C7H4Cl2O (P21) / r2SCAN+D4 / electron effective mass m* 3.79 mₑ